r2SCAN predicts that V<sub>3</sub>Pb [P6<sub>3</sub>/mmc] (+1% isotropic strain within the (0001) plane) has a density of states within about 0.2 eV of the Fermi level of 1.127 states/eV per atom, an energy relative to the unstrained cell of 1.937 meV/atom and a mean in-plane stress, positive in tension of 2.160 GPa. PBEsol gives LiAs [P63/mmc] (remark: doubtful) a density of states within about 0.2 eV of the Fermi level of 0.365 states/eV per atom. PBE predicts that SnSiGe<sub>2</sub> [R3m] (+3% biaxial strain parallel to (0001), zero out-of-plane strain) has a density of states within about 0.2 eV of the Fermi level of 0.070 states/eV per atom, an energy relative to the unstrained cell of 18.18 meV/atom and a mean in-plane stress, positive in tension of 3.628 GPa. r2SCAN predicts that TaGe [F-43m] has a density of states within about 0.2 eV of the Fermi level of 0.698 states/eV per atom and a mean Fermi velocity of 4.264 10⁵ m/s. r2SCAN predicts that Sr2ZrNbO6 [P4/mmm] (at 3 GPa) has a density of states within about 0.2 eV of the Fermi level of 0.213 states/eV per atom. PBE predicts that MoReP2Cl2 [Cm] (-1.5% biaxial strain in the (100) plane) has a density of states within about 0.2 eV of the Fermi level of 0.477 states/eV per atom. PW91 predicts that Hf<sub>3</sub>NbN<sub>4</sub> [Pm-3m] has a density of states within about 0.2 eV of the Fermi level of 0.399 states/eV per atom. r2SCAN gives VHfCN [R3m] a density of states within about 0.2 eV of the Fermi level of 0.425 states/eV per atom and a mean Fermi velocity of 4.177 10⁵ m/s. r2SCAN+rVV10 predicts that HfWCoSi<sub>2</sub> [I-4m2] (+3% isotropic strain within the (001) plane) has a density of states within about 0.2 eV of the Fermi level of 0.644 states/eV per atom, a spin polarisation near the Fermi level of -12.16 % and a largest spin moment on one atom of 1.331 μB. PW91+SOC gives Ta3Ge2Si4 [C2] (+2% uniaxial strain along [100]) a density of states within about 0.2 eV of the Fermi level of 0.367 states/eV per atom. PBE+D3 gives Ag<sub>3</sub>Sn [P-6m2] (at 10 GPa) a density of states within about 0.2 eV of the Fermi level of 0.254 states/eV per atom and a mean Fermi velocity of 12.88 10⁵ m/s. PBE predicts that BiAlAg$_6$ [#25] has a density of states within about 0.2 eV of the Fermi level of 0.292 states/eV per atom. LDA gives LaRu<sub>3</sub>Si<sub>2</sub> [P6/mmm] (-1.2% isotropic strain within the (0001) plane) a density of states within about 0.2 eV of the Fermi level of 0.906 states/eV per atom. optB88-vdW predicts that Nb<sub>2</sub>CN [P3m1] (+1.2% [1-100] uniaxial strain) has a density of states within about 0.2 eV of the Fermi level of 0.695 states/eV per atom and a mean Fermi velocity of 3.700 10⁵ m/s. PBE gives YSnGe [Cmcm] (lattice fixed to that of YAlGe) a density of states within about 0.2 eV of the Fermi level of 0.404 states/eV per atom. PBE gives Sn<sub>5</sub>Ge<sub>3</sub>Pb<sub>2</sub> [Cm] a density of states within about 0.2 eV of the Fermi level of 0.138 states/eV per atom. PBEsol gives Pt<sub>2</sub>PdNiGe<sub>4</sub> [Pm] (-4.5% [001] uniaxial strain) a density of states within about 0.2 eV of the Fermi level of 0.259 states/eV per atom, an energy relative to the unstrained cell of 13.38 meV/atom and a uniaxial stress, positive in tension of -5.981 GPa. PBE gives ZrTi2N3 [P-3m1] (-1.5% uniaxial strain along [0001]) a density of states within about 0.2 eV of the Fermi level of 0.369 states/eV per atom, an energy relative to the unstrained cell of 2.575 meV/atom and a uniaxial stress, positive in tension of -5.290 GPa. RPBE predicts that CeRu2Si2 [I4/mmm] (-1.5% biaxial strain in the (001) plane) has a density of states within about 0.2 eV of the Fermi level of 1.156 states/eV per atom. r2SCAN gives Ti<sub>4</sub>CN<sub>2</sub> [I4/mmm] a density of states within about 0.2 eV of the Fermi level of 0.586 states/eV per atom. LAK gives CoNiGeSi [Pm] a density of states within about 0.2 eV of the Fermi level of 0.334 states/eV per atom. optB86b-vdW predicts that MoPtS<sub>4</sub> [P2/m] has a density of states within about 0.2 eV of the Fermi level of 0.554 states/eV per atom. SCAN gives FeNbS2Te2 [P-6m2] a density of states within about 0.2 eV of the Fermi level of 0.623 states/eV per atom, a spin polarisation near the Fermi level of -14.13 % and a largest spin moment on one atom of 2.438 μB. PBE predicts that CrMoC [I-4m2] (lattice fixed to that of WMoC) has a density of states within about 0.2 eV of the Fermi level of 0.855 states/eV per atom. AM05 gives NaBaSnBiO<sub>6</sub> [F-43m] (remark: doubtful) a density of states within about 0.2 eV of the Fermi level of 0.136 states/eV per atom. PBE predicts that Ni<sub>3</sub>Sn<sub>2</sub>Bi<sub>2</sub> [Cm] (+3% [100] uniaxial strain) has a density of states within about 0.2 eV of the Fermi level of 0.529 states/eV per atom, an energy relative to the unstrained cell of 5.504 meV/atom and a uniaxial stress, positive in tension of 2.717 GPa. revTPSS predicts that PtGe (platinum monogermanide) [F-43m] has a density of states within about 0.2 eV of the Fermi level of 0.420 states/eV per atom, a mean Fermi velocity of 9.611 10⁵ m/s, an elastic constant C11 of 109.6 GPa, an elastic constant C12 of 116.8 GPa and an elastic constant C44 of -10.02 GPa. PBEsol+D3(BJ) predicts that Au<sub>3</sub>CuSn<sub>4</sub> [P2/m] ([001] axis strained by +3%, remaining dimensions unchanged) has a density of states within about 0.2 eV of the Fermi level of 0.348 states/eV per atom. LDA gives SnSTe [P21/m] (+3% biaxial strain in the (010) plane, other dimensions held) a density of states within about 0.2 eV of the Fermi level of 0.244 states/eV per atom. r2SCAN predicts that NiCu2Zn [P4/mmm] has a density of states within about 0.2 eV of the Fermi level of 0.267 states/eV per atom and a mean Fermi velocity of 6.904 10⁵ m/s. WC predicts that Zr2AlC MAX phase [P63/mmc] (+1% uniaxial strain along [0001], other dimensions held) has a density of states within about 0.2 eV of the Fermi level of 0.344 states/eV per atom. PW91 gives RbTl2Bi [Fm-3m] (+1.6% biaxial strain in the (001) plane) a density of states within about 0.2 eV of the Fermi level of 0.179 states/eV per atom and a mean Fermi velocity of 5.533 10⁵ m/s.